{"compound": "wurtzite gallium(III) nitride", "space_group": "P63mc, No. 186", "system": "vacancy–Mn complex (Va(Ga)–Mn(Ga)), lowest-energy structure taken separately for each charge", "method": "DFT-r2SCAN", "remark": "the spin is unsure; not checked against measurements", "relaxation volume (charge -1, Fermi level at the valence band top) [Å³]": 1.6, "relaxation volume (charge -1, Fermi level at the conduction band bottom) [Å³]": -4.1, "slope of the formation energy with tensile biaxial strain in the (001) plane (charge -1, Fermi level at the valence band top) [meV/%]": -86, "slope of the formation energy with tensile strain under uniaxial stress along [100] (charge -1, Fermi level at the valence band top, minimum over orientations) [meV/%]": -58, "slope of the formation energy with tensile strain under uniaxial stress along [100] (charge -1, Fermi level at the valence band top, maximum over orientations) [meV/%]": -15}
{"compound": "HfSiO4 (hafnium orthosilicate)", "space_group": "I41/amd, No. 141", "system": "H–Y complex (H(i)–Y(Hf)), lowest-energy structure taken separately for each charge", "method": "DD-r2SCAN", "remark": "not checked against measurements", "relaxation volume (charge +1, Fermi level at the valence band top) [Å³]": 11.0, "relaxation volume (charge +1, Fermi level at the conduction band bottom) [Å³]": 14.9}
{"compound": "cubic boron nitride", "system": "Be–Be complex (Be(B)–Be(B)), lowest-energy structure taken separately for each charge", "method": "DFT-r2SCAN", "remark": "the pair may not be bound; not checked against measurements", "relaxation volume (charge -2, Fermi level at the valence band top) [Å³]": 5.8, "relaxation volume (charge -2, Fermi level at the conduction band bottom) [Å³]": 4.8, "slope of the formation energy with tensile biaxial strain in the (001) plane (charge -2, Fermi level at the valence band top, minimum over orientations) [meV/%]": -232, "slope of the formation energy with tensile biaxial strain in the (001) plane (charge -2, Fermi level at the valence band top, maximum over orientations) [meV/%]": -209, "slope of the formation energy with tensile strain under uniaxial stress along [110] (charge -2, Fermi level at the valence band top, minimum over orientations) [meV/%]": -117, "slope of the formation energy with tensile strain under uniaxial stress along [110] (charge -2, Fermi level at the valence band top, maximum over orientations) [meV/%]": -98}
{"compound": "wurtzite beryllia", "space_group": "P63mc, No. 186", "system": "Mo interstitial defect (Mo(i)), at the energy minimum of the migration path", "method": "DFT-r2SCAN", "remark": "not checked against measurements", "relaxation volume (charge +2, Fermi level at the valence band top) [Å³]": 24.1, "relaxation volume (charge +2, Fermi level at the conduction band bottom) [Å³]": 39.9}
{"compound": "B4 zinc(II) oxide", "system": "substitutional Re impurity at the Zn site (Re(Zn)), lowest-energy structure taken separately for each charge", "method": "HSEsol", "remark": "not checked against measurements", "relaxation volume (charge +2, Fermi level at the valence band top) [Å³]": 11.7, "relaxation volume (charge +2, Fermi level at the conduction band bottom) [Å³]": 16.4, "slope of the formation energy with tensile biaxial strain in the (001) plane (charge +2, Fermi level at the valence band top) [meV/%]": -211, "slope of the formation energy with tensile strain under uniaxial stress along [100] (charge +2, Fermi level at the valence band top, minimum over orientations) [meV/%]": -83, "slope of the formation energy with tensile strain under uniaxial stress along [100] (charge +2, Fermi level at the valence band top, maximum over orientations) [meV/%]": -8}
{"compound": "4H-carborundum", "system": "Si–Mg complex (Si(C)–Mg(Si)), lowest-energy structure taken separately for each charge", "method": "DFT-r2SCAN", "remark": "not checked against measurements", "relaxation volume (charge 0) [Å³]": 18.3, "slope of the formation energy with tensile biaxial strain in the (001) plane (charge 0) [meV/%]": -722, "slope of the formation energy with tensile strain under uniaxial stress along [100] (charge 0) [meV/%]": -289}
{"compound": "alpha-Al2O3", "space_group": "R-3c", "system": "Hf on Al's site next to Y on Al's site, in its lowest form at each charge", "method": "DFT-r2SCAN", "remark": "not checked against measurements", "relaxation volume (charge 0) [Å³]": 25.2}
{"compound": "cubic gallium(III) arsenide", "system": "N–Cu complex (N(As)–Cu(Ga)), lowest-energy structure taken separately for each charge", "method": "DD-r2SCAN", "relaxation volume (charge -2, Fermi level at the valence band top) [Å³]": -32.8, "relaxation volume (charge -2, Fermi level at the conduction band bottom) [Å³]": -69.1, "slope of the formation energy with tensile biaxial strain in the (001) plane (charge -2, Fermi level at the valence band top) [meV/%]": 175, "slope of the formation energy with tensile strain under uniaxial stress along [110] (charge -2, Fermi level at the valence band top, minimum over orientations) [meV/%]": 79, "slope of the formation energy with tensile strain under uniaxial stress along [110] (charge -2, Fermi level at the valence band top, maximum over orientations) [meV/%]": 94}
{"compound": "beta-gallia", "system": "Li–Zn complex (Li(i)–Zn(Ga)), lowest-energy structure taken separately for each charge", "method": "DD-r2SCAN", "remark": "not checked against measurements", "relaxation volume (charge +1, Fermi level at the valence band top) [Å³]": 9.1, "relaxation volume (charge +1, Fermi level at the conduction band bottom) [Å³]": 16.2}
{"compound": "HfZrO4 (hafnium zirconate)", "space_group": "Pc, No. 7", "system": "vacancy–Ta complex (Va(Hf)–Ta(Hf)), ordered phase of the alloy, minimum-energy defect configuration at each q", "method": "DFT-r2SCAN", "remark": "not checked against measurements", "relaxation volume (charge -3, Fermi level at the valence band top) [Å³]": 4.6, "relaxation volume (charge -3, Fermi level at the conduction band bottom) [Å³]": -1.7, "slope of the formation energy with tensile biaxial strain in the (001) plane (charge -3, Fermi level at the valence band top) [meV/%]": -44, "slope of the formation energy with tensile strain under uniaxial stress along [100] (charge -3, Fermi level at the valence band top) [meV/%]": 38}
{"compound": "diamond-cubic germanium", "system": "Ga–vacancy pair (Va(Ge)–Ga(Ge)), lowest-energy structure taken separately for each charge", "method": "DFT-r2SCAN", "relaxation volume (charge -2, Fermi level at the valence band top) [Å³]": -13.2, "relaxation volume (charge -2, Fermi level at the conduction band bottom) [Å³]": -28.1, "slope of the formation energy with tensile biaxial strain in the (001) plane (charge -2, Fermi level at the valence band top, minimum over orientations) [meV/%]": 55, "slope of the formation energy with tensile biaxial strain in the (001) plane (charge -2, Fermi level at the valence band top, maximum over orientations) [meV/%]": 122, "slope of the formation energy with tensile strain under uniaxial stress along [110] (charge -2, Fermi level at the valence band top, minimum over orientations) [meV/%]": -8, "slope of the formation energy with tensile strain under uniaxial stress along [110] (charge -2, Fermi level at the valence band top, maximum over orientations) [meV/%]": 62}
{"compound": "Al3Sc (scandium trialuminide)", "space_group": "Pm-3m, No. 221", "system": "Si on Sc's site at the coherent twin boundary on (111), twin and matrix are mirror images", "method": "r2SCAN (VASP)", "relaxation volume (far from the fault) [Å³]": -1.2}
{"compound": "zinc-blende aluminium arsenide", "system": "Si–O complex (Si(Al)–O(As)), lowest-energy structure taken separately for each charge", "method": "DFT-r2SCAN", "remark": "the pair may not be bound; not checked against measurements", "relaxation volume (charge +2, Fermi level at the valence band top) [Å³]": -6.9, "relaxation volume (charge +2, Fermi level at the conduction band bottom) [Å³]": -13.2, "slope of the formation energy with tensile biaxial strain in the (001) plane (charge +2, Fermi level at the valence band top, minimum over orientations) [meV/%]": -5, "slope of the formation energy with tensile biaxial strain in the (001) plane (charge +2, Fermi level at the valence band top, maximum over orientations) [meV/%]": 112, "slope of the formation energy with tensile strain under uniaxial stress along [110] (charge +2, Fermi level at the valence band top, minimum over orientations) [meV/%]": -13, "slope of the formation energy with tensile strain under uniaxial stress along [110] (charge +2, Fermi level at the valence band top, maximum over orientations) [meV/%]": 109}
{"compound": "alpha-quartz silicon dioxide", "system": "Ga–As complex (Ga(Si)–As(Si)), lowest-energy structure taken separately for each charge", "method": "DFT-HSE06", "remark": "the pair may not be bound; not checked against measurements", "relaxation volume (charge -2, Fermi level at the valence band top) [Å³]": 23.4, "relaxation volume (charge -2, Fermi level at the conduction band bottom) [Å³]": -10.2, "slope of the formation energy with tensile biaxial strain in the (001) plane (charge -2, Fermi level at the valence band top) [meV/%]": -51, "slope of the formation energy with tensile strain under uniaxial stress along [100] (charge -2, Fermi level at the valence band top, minimum over orientations) [meV/%]": -36, "slope of the formation energy with tensile strain under uniaxial stress along [100] (charge -2, Fermi level at the valence band top, maximum over orientations) [meV/%]": -6}
{"compound": "Ru2Al3", "space_group": "I4/mmm, No. 139", "system": "He interstitial defect (He(i)), other low-energy He position, 1 Al + 1 Ru coordination, distance to nearest ideal Al site 1.14 Å", "method": "DFT-r2SCAN", "remark": "rough, from a coarse k-mesh", "relaxation volume [Å³]": 9.9}
{"compound": "zinc-blende gallium(III) antimonide", "space_group": "F-43m, No. 216", "system": "H–Si complex (H(i)–Si(Sb)), lowest-energy structure taken separately for each charge", "method": "DFT-HSE06", "remark": "not checked against measurements", "relaxation volume (charge 0) [Å³]": -2.1, "slope of the formation energy with tensile biaxial strain in the (001) plane (charge 0) [meV/%]": 8, "slope of the formation energy with tensile strain under uniaxial stress along [110] (charge 0, minimum over orientations) [meV/%]": -6, "slope of the formation energy with tensile strain under uniaxial stress along [110] (charge 0, maximum over orientations) [meV/%]": 14}
{"compound": "Ta2N (tantalum heminitride)", "space_group": "P-31m, No. 162", "system": "migration of the S interstitial, at the rate-limiting saddle point for three-dimensional migration, S adjacent to 6 Ta and 1 N, host N shifted off the lattice sites, while at equilibrium S replaces one N and pushes it out", "method": "DFT-r2SCAN", "remark": "rough, from a coarse k-mesh", "relaxation volume [Å³]": 19.5}
{"compound": "Ag (elemental silver)", "space_group": "Fm-3m, No. 225", "system": "In on Ag's site at the coherent twin boundary on (111)", "method": "r2SCAN (VASP)", "relaxation volume (far from the fault) [Å³]": -0.8}
{"compound": "CuAl", "space_group": "C2/m", "system": "interstitial F next to a vacancy of Cu, vacancy on the 2a Cu site, cell with β = 125°", "method": "DFT-r2SCAN", "relaxation volume (240-site supercell) [Å³]": 5.8, "distance from the defect atom to the nearest Al atom [Å]": 1.77, "distance from the F defect atom to the center of the vacant site [Å]": 1.70, "Bader charge of the F defect atom [e]": -1.02}
{"compound": "RuO2 (ruthenium oxide)", "space_group": "P42/mnm, No. 136", "system": "B trapped at a vacancy of O, B at a site neighboring 4 O", "method": "DFT-r2SCAN", "remark": "run without spin, though r2SCAN would give the crystal moments; rough, from a coarse k-mesh", "relaxation volume [Å³]": 6.0}
{"compound": "Al3Li", "space_group": "Pm-3m, No. 221", "system": "vacancy–N complex (Va(Li)–N(i))", "method": "DFT-r2SCAN", "relaxation volume (216-site supercell) [Å³]": -2.7, "distance from the defect atom to the nearest Al atom [Å]": 1.94, "distance from the N defect atom to the center of the vacant site [Å]": 2.06, "Bader charge of the N defect atom [e]": -2.71}
{"compound": "VSi2 (vanadium disilicide)", "space_group": "P6222, No. 180", "system": "N trapped at a vacancy of V, N at a site neighboring 4 Si", "method": "DFT-r2SCAN", "remark": "rough, from a coarse k-mesh", "relaxation volume [Å³]": 1.3}
{"compound": "beta-trisilicon tetranitride", "system": "Si–C complex (Si(N)–C(N)), lowest-energy structure taken separately for each charge", "method": "DD-r2SCAN", "remark": "the pair may not be bound; not checked against measurements", "relaxation volume (charge -2, Fermi level at the valence band top) [Å³]": 15.8, "relaxation volume (charge -2, Fermi level at the conduction band bottom) [Å³]": 11.3, "slope of the formation energy with tensile biaxial strain in the (001) plane (charge -2, Fermi level at the valence band top) [meV/%]": -336, "slope of the formation energy with tensile strain under uniaxial stress along [100] (charge -2, Fermi level at the valence band top, minimum over orientations) [meV/%]": -273, "slope of the formation energy with tensile strain under uniaxial stress along [100] (charge -2, Fermi level at the valence band top, maximum over orientations) [meV/%]": 149}
{"compound": "diamond cubic elemental silicon", "space_group": "Fd-3m, No. 227", "system": "Ni–In complex (Ni(i)–In(Si)), lowest-energy structure taken separately for each charge", "method": "DD-r2SCAN", "relaxation volume (charge -1, Fermi level at the valence band top) [Å³]": 14.5, "relaxation volume (charge -1, Fermi level at the conduction band bottom) [Å³]": 17.3, "slope of the formation energy with tensile biaxial strain in the (001) plane (charge -1, Fermi level at the valence band top) [meV/%]": -114, "slope of the formation energy with tensile strain under uniaxial stress along [110] (charge -1, Fermi level at the valence band top, minimum over orientations) [meV/%]": -59, "slope of the formation energy with tensile strain under uniaxial stress along [110] (charge -1, Fermi level at the valence band top, maximum over orientations) [meV/%]": -47}
{"compound": "monoclinic zirconium oxide", "space_group": "P21/c, No. 14", "system": "vacancy–Nb complex (Va(Zr)–Nb(Zr)), lowest-energy structure taken separately for each charge", "method": "DD-r2SCAN", "remark": "not checked against measurements", "relaxation volume (charge -4, Fermi level at the valence band top) [Å³]": 9.9, "relaxation volume (charge -4, Fermi level at the conduction band bottom) [Å³]": 8.7}
{"compound": "cubic diamond (carbon)", "system": "Sn–N complex (Sn(C)–N(C)), lowest-energy structure taken separately for each charge", "method": "DD-r2SCAN", "relaxation volume (charge +1, Fermi level at the valence band top) [Å³]": 16.1, "relaxation volume (charge +1, Fermi level at the conduction band bottom) [Å³]": 17.0, "slope of the formation energy with tensile biaxial strain in the (001) plane (charge +1, Fermi level at the valence band top) [meV/%]": -845, "slope of the formation energy with tensile strain under uniaxial stress along [110] (charge +1, Fermi level at the valence band top, minimum over orientations) [meV/%]": -433, "slope of the formation energy with tensile strain under uniaxial stress along [110] (charge +1, Fermi level at the valence band top, maximum over orientations) [meV/%]": -403}
{"compound": "monoclinic HfO2", "space_group": "P21/c", "system": "N on O's site next to Nb on Hf's site, in its lowest form at each charge", "method": "DD-r2SCAN", "remark": "not checked against measurements", "relaxation volume (charge -1, Fermi level at the valence band top) [Å³]": 1.9, "relaxation volume (charge -1, Fermi level at the conduction band bottom) [Å³]": 0.6}
{"compound": "wurtzite aluminium nitride", "system": "Ti–Ge complex (Ti(Al)–Ge(Al)), lowest-energy structure taken separately for each charge", "method": "DFT-HSE06", "remark": "not checked against measurements", "relaxation volume (charge -1, Fermi level at the valence band top) [Å³]": 11.4, "relaxation volume (charge -1, Fermi level at the conduction band bottom) [Å³]": 4.4, "slope of the formation energy with tensile biaxial strain in the (001) plane (charge -1, Fermi level at the valence band top) [meV/%]": -276, "slope of the formation energy with tensile strain under uniaxial stress along [100] (charge -1, Fermi level at the valence band top, minimum over orientations) [meV/%]": -103, "slope of the formation energy with tensile strain under uniaxial stress along [100] (charge -1, Fermi level at the valence band top, maximum over orientations) [meV/%]": -96}
{"compound": "zinc-blende InP", "space_group": "F-43m", "system": "N on P's site next to a vacancy of P, in its lowest form at each charge", "method": "DD-r2SCAN", "relaxation volume (charge -1, Fermi level at the valence band top) [Å³]": -48.0, "relaxation volume (charge -1, Fermi level at the conduction band bottom) [Å³]": -62.0, "slope of the formation energy with tensile biaxial strain in the (001) plane (charge -1, Fermi level at the valence band top, minimum over orientations) [meV/%]": 104, "slope of the formation energy with tensile biaxial strain in the (001) plane (charge -1, Fermi level at the valence band top, maximum over orientations) [meV/%]": 354, "slope of the formation energy with tensile strain under uniaxial stress along [110] (charge -1, Fermi level at the valence band top, minimum over orientations) [meV/%]": 44, "slope of the formation energy with tensile strain under uniaxial stress along [110] (charge -1, Fermi level at the valence band top, maximum over orientations) [meV/%]": 177}
{"compound": "cubic scandium(III) oxide", "space_group": "Ia-3, No. 206", "system": "La interstitial defect (La(i)), at the energy minimum of the migration path", "method": "DFT-HSE06", "remark": "a rival form or path lies close; not checked against measurements", "relaxation volume (charge +3, Fermi level at the valence band top) [Å³]": 20.2, "relaxation volume (charge +3, Fermi level at the conduction band bottom) [Å³]": 24.1}
{"compound": "RhAl (rhodium aluminide)", "space_group": "Pm-3m, No. 221", "system": "Br trapped at a vacancy of Al, Br coordination: 8 Rh + 6 Al", "method": "DFT-r2SCAN", "remark": "rough, from a coarse k-mesh", "relaxation volume [Å³]": 10.4}
{"compound": "rock-salt magnesia", "system": "H–Sc complex (H(i)–Sc(Mg)), lowest-energy structure taken separately for each charge", "method": "DFT-r2SCAN", "remark": "the pair may not be bound; not checked against measurements", "relaxation volume (charge +2, Fermi level at the valence band top) [Å³]": 11.2, "relaxation volume (charge +2, Fermi level at the conduction band bottom) [Å³]": 30.8, "slope of the formation energy with tensile biaxial strain in the (001) plane (charge +2, Fermi level at the valence band top) [meV/%]": -162, "slope of the formation energy with tensile strain under uniaxial stress along [110] (charge +2, Fermi level at the valence band top, minimum over orientations) [meV/%]": -96, "slope of the formation energy with tensile strain under uniaxial stress along [110] (charge +2, Fermi level at the valence band top, maximum over orientations) [meV/%]": -58}